formula; symmetry; case; theory; result; expt.
RbTcH2Br8; No. 12; -; r2SCAN+rVV10; E_f -0.64 eV per atom; -
InAm2NbO7; No. 74; -; r²SCAN; "absolute value of the spin moment μS at the Am site (SOC included) 5.22 μB; net μ_spin (SOC) 11.70 μB per formula unit"; -
La2Rh3Al5; No. 72; -; r²SCAN; "La 5d PDOS per atom integrated over occupied states 2.2; normalized first moment of the occupied La 5d projected density of states about EF -2.32 eV; La 4f PDOS per atom integrated over occupied states 0.2; normalized first moment of the occupied La 4f projected density of states about EF -1.71 eV; Rh 4d PDOS per atom integrated over occupied states 8.4; normalized first moment of the occupied Rh 4d projected density of states about EF -2.52 eV"; -
Cr3GaC; No. 221; -; r²SCAN; electronic DOS at the Fermi energy 0.41 per eV per atom; -
HfP2S6; No. 43; -; r2SCAN+rVV10; "Hf 5d PDOS per atom integrated over occupied states 2.6; P 3p PDOS per atom integrated over occupied states 2.9; S 3p PDOS per atom integrated over occupied states 4.5; occupied S 3p band centre relative to the VBM -2.18 eV"; -
ordered Hf0.5Ti0.5PdSn; No. 6; -; r²SCAN; "Sn 5s PDOS per atom integrated over occupied states 1.4; occupied Sn 5s band centre relative to the VBM -7.68 eV; Sn 5p PDOS per atom integrated over occupied states 3.1; occupied Sn 5p band centre relative to the VBM -2.62 eV"; -
Ac2TcO5; No. 87; -; r²SCAN; "Ac-site Vzz -10.5 ×10²¹ V/m²; quadrupole asymmetry parameter for actinium 0.70; Tc-site Vzz 17.6 ×10²¹ V/m²; quadrupole asymmetry parameter for technetium 0.00; size of the Tc NMR quadrupolar coupling CQ 55.0 MHz; max. NQR freq. (Tc) 9.17 MHz"; -
C13H23BrO; No. 4; -; r2SCAN+rVV10 shifted to the HSE06 gap; "n(0) 1.64; optical permittivity ε_opt 2.68; 589 nm refractive index 1.65; Δn(λ → ∞) 0.060; birefringence at 589 nm 0.065; V-number 59"; -
Li3Mn2NpSe6; No. 12; -; r²SCAN; "N_3d(EF) of Mn in states/(eV·Mn atom) 0.49; N_6d(EF) of Np in states/(eV·Np atom) 0.084; N_5f(EF) of Np in states/(eV·Np atom) 0.41; N_4p(EF) of Se in states/(eV·Se atom) 0.56"; -
Ca2NbPt4Ge3; No. 115; -; r²SCAN; "wavelength of the reflectance dip 530 nm; minimum reflectance of the dip 46 %"; -
CuPd5Se8; No. 216; -; r²SCAN; "plasma frequency 2.49 eV; rms electron group velocity at EF 3.17 ×10⁵ m/s; resistivity–mean free path product (ρλ) 27.6 ×10⁻¹⁶ Ω m²"; -
Ca3Cu8Ga3; No. 12; -; r²SCAN; "unscreened Drude plasma frequency ħω_p 4.42 eV; minimum principal-axis bare plasma energy ħω_p,min 3.92 eV; energy of the lowest plasmon mode 12.64 eV; localised surface plasmon Q factor (−ε1/ε2) for 633 nm light 0.81; absorptance averaged over the solar spectrum in the opaque limit 29 %; luminous transmittance of a 10 nm thick film 32 %"; -
Mg2CuIn; No. 194; -; r²SCAN; "real part ε1 of the complex permittivity for 633 nm light -8.3; optical dielectric constant (imaginary part, 633 nm) 44"; -
NaLi8NSe3; Pm-3m; -; r²SCAN; calculated smallest direct gap 2.76 eV; -
C15H13NO4; No. 2; -; r2SCAN+rVV10; "effective mass of holes at 3° to the a-axis 4.7 mₑ; hole effective mass at 4° from the normal to the ac plane 8.0 mₑ; hole effective mass at 10° from the c axis 25 mₑ"; -
C6H12CuN4OS2; No. 9; -; r2SCAN+rVV10; "O–H nearest-neighbor distance 0.98 Å; N–H nearest-neighbor distance 1.02 Å; C–H nearest-neighbor distance 1.09 Å; C–N nearest-neighbor distance 1.17 Å; C–S nearest-neighbor distance 1.62 Å; Cu–N nearest-neighbor distance 1.93 Å"; -
Y2MgAu4Si3; No. 115; -; r²SCAN; "Au–Si nearest-neighbor distance 2.39 Å; Mg–Au nearest-neighbor distance 2.62 Å; Y–Si nearest-neighbor distance 3.12 Å"; -
cesium hexachlorotantalate (CsTaCl6); No. 15; -; r2SCAN+rVV10; "E_above_hull 0.0 meV atom⁻¹; atomisation energy per atom 4.05 eV per atom; mass density 3.88 g/cm³; energy of formation including the spin-orbit interaction -1.923 eV per atom"; CsTaCl6 (phase not stated): formation enthalpy -1410 kJ/mol (single crystal, 298 K)
Ni5As; No. 12; -; r²SCAN; "plasma frequency 3.88 eV; rms electron group velocity at EF 2.49 ×10⁵ m/s; resistivity–mean free path product (ρλ) 10.5 ×10⁻¹⁶ Ω m²; lowest Drude plasma frequency 3.62 eV; largest principal plasma frequency 4.27 eV; ρ × λ (best axis) 9.86 ×10⁻¹⁶ Ω m²"; -
TiTa2B6; No. 191; -; r²SCAN; "small-sphere absorption in water over the 400–700 nm range 21 μm²/μm³; small-sphere absorption in water over the 700–1350 nm range 3.9 μm²/μm³"; -
Ba2Pd6InSb; No. 166; 121Sb Mössbauer parameters; r²SCAN; "Sb Mössbauer shift δ (w.r.t. InSb) 2.61 mm/s; Sb quadrupole coupling constant -3.96 mm/s; Sb-site Vzz 9.02 ×10²¹ V/m²; quadrupole asymmetry parameter for antimony 0.00"; -
GaVBr4; No. 12; -; r2SCAN+U+rVV10; "DOS effective mass md* of the conduction band 1.6 mₑ; CB effective density of states at 300 K 4.9e+19 cm⁻³; splitting between the lowest CB and the next like-spin CB 0.14 eV; hole effective mass 1.2 mₑ; effective hole mass for density of states calculations 1.9 mₑ; valence band effective density of states Nv at 300 K 6.7e+19 cm⁻³"; -
C20H15I2NO; No. 2; -; r2SCAN+rVV10; "average Bader volume per C atom 10.9 Å^3; average Bader volume per H atom 7.0 Å^3; average Bader volume per O atom 16.7 Å^3; average Bader volume per N atom 10.6 Å^3; average Bader volume per I atom 45.9 Å^3"; -
Chevrel-phase BaMo6Se8; -; -; r²SCAN; "Ba 5p PDOS per atom integrated over occupied states 6.0; normalized first moment of the occupied Ba 5p projected density of states about EF -13.43 eV; Mo 4d PDOS per atom integrated over occupied states 5.2; normalized first moment of the occupied Mo 4d projected density of states about EF -2.49 eV; Se 4p PDOS per atom integrated over occupied states 4.5; normalized first moment of the occupied Se 4p projected density of states about EF -3.34 eV"; -
GaCrV3Se8; No. 160; -; r²SCAN; "onset of opposite-spin states below the top of the valence band 0.33 eV; absolute difference between majority- and minority-spin CBM energies 0.11 eV"; -
C12H10Eu2O16; No. 2; -; r2SCAN+rVV10; "Eu 5d PDOS per atom integrated over occupied states 1.1; occupied Eu 5d band centre relative to the VBM -4.20 eV; Eu 4f PDOS per atom integrated over occupied states 6.2; occupied Eu 4f band centre relative to the VBM -1.15 eV; H 1s PDOS per atom integrated over occupied states 0.4; occupied H 1s band centre relative to the VBM -6.54 eV"; -
Tm2Co3Ga9; No. 63; -; r²SCAN; "Co–Ga nearest-neighbor distance 2.46 Å; Tm–Ga nearest-neighbor distance 2.93 Å"; -
C12H10N4O2; No. 15; -; r2SCAN+rVV10; electron effective mass m* 5.00 mₑ; -
Mg13Mn; No. 12; -; r²SCAN; largest magnetic moment from the spin density integrated over an atomic sphere 3.93 μB; -
SrLaMnN4; P21/m; -; r²SCAN; "shear elastic modulus 30.3 GPa; Young's modulus 79.5 GPa; Poisson's coefficient ν 0.31; mass density 5.11 g/cm³; hydrostatic bulk modulus 64.8 GPa; universal anisotropy index A^U 1.0"; -
Ca3AlTi2Si3O14F; P-1; -; r²SCAN; "Bader partial charge averaged over Ca sites 1.64 e; Bader partial charge averaged over Al sites 2.62 e; Bader partial charge averaged over Ti sites 2.40 e; Bader partial charge averaged over Si sites 3.31 e; Bader partial charge averaged over O sites -1.53 e; Bader partial charge averaged over F sites -0.91 e"; -
BaSr3Zn4; P4/mmm; -; r²SCAN; "Bader partial charge averaged over Ba sites 1.00 e; Bader partial charge averaged over Sr sites 1.23 e; Bader partial charge averaged over Zn sites -1.18 e"; -